| formula | symmetry | functional | result | observed |
|---|---|---|---|---|
| monoclinic Co2ClF5 | No. 5 | r2SCAN+U | density 3.77 g/cm3; E_hull (compound itself excluded from the hull) 119 meV/atom | - |
| triclinic WCrI2Cl4 | No. 2 | r2SCAN meta-GGA | density 4.20 g/cm3; E_hull (compound itself excluded from the hull) 92 meV/atom; cohesive energy 3.31 eV per atom | - |
| orthorhombic Ta3B8 | No. 69 | r2SCAN meta-GGA | density 9.93 g/cm3; cohesive energy 7.29 eV per atom; D(EF) 0.171 per eV per atom | - |
| tetragonal PbPd2Ba5 | No. 140 | r2SCAN meta-GGA | density 5.98 g/cm3; cohesive energy 3.22 eV per atom; D(EF) 0.76 per eV per atom | - |
| Ca2CrOsO6 | P21/c | DFT (PBE) | density 6.14 g/cm3; E_hull (compound itself excluded from the hull) 77 meV/atom; cohesive energy 5.64 eV per atom | - |
| triclinic SeOBrCl | No. 2 | r2SCAN+D4 | density 3.29 g/cm3; E_hull (compound itself excluded from the hull) 27 meV/atom | - |
| orthorhombic GaZnCuS3 | No. 21 | r2SCAN meta-GGA | density 4.32 g/cm3; cohesive energy 3.64 eV per atom | - |
| monoclinic Bi2PO4Cl3 | No. 11 | r2SCAN+rVV10 | density 5.33 g/cm3; E_hull (compound itself excluded from the hull) 65 meV/atom; cohesive energy 4.11 eV per atom | - |
| orthorhombic CrMgO4 | No. 63 | r2SCAN+U | density 3.22 g/cm3; E_hull (compound itself excluded from the hull) -82 meV/atom | - |
| tetragonal AgCsCl2 | No. 140 | r2SCAN meta-GGA | density 3.81 g/cm3; E_hull (compound itself excluded from the hull) 26 meV/atom | - |
| triclinic Cr7Fe5Li10O26 | No. 1 | r2SCAN+U | density 3.73 g/cm3; E_hull (compound itself excluded from the hull) 66 meV/atom; D(EF) 0.09 per eV per atom | - |
| tetragonal Zr2N | No. 136 | r2SCAN meta-GGA | density 6.74 g/cm3; E_hull (compound itself excluded from the hull) -34 meV/atom; cohesive energy 6.77 eV per atom; D(EF) 0.43 per eV per atom | - |
| Cs2OsCl6 | Fm-3m | r2SCAN+rVV10 | density 4.28 g/cm3; E_hull (compound itself excluded from the hull) -72 meV/atom; cohesive energy 3.56 eV per atom | density 4.24 g/cm³ (cubic) |
| spinel Al2HgS4 | - | r2SCAN+rVV10 | density 4.67 g/cm3; E_hull (compound itself excluded from the hull) -17 meV/atom; cohesive energy 3.92 eV per atom | density 4.68 g/cm³ (spinel, metastable high-pressure phase, X-ray density) |
| hexagonal BiSm2 | No. 189 | r2SCAN meta-GGA | density 8.96 g/cm3; D(EF) 0.48 per eV per atom | - |
| orthorhombic MoTiBr6 | No. 22 | r2SCAN+rVV10 | density 4.63 g/cm3; E_hull (compound itself excluded from the hull) 32 meV/atom; cohesive energy 3.57 eV per atom | - |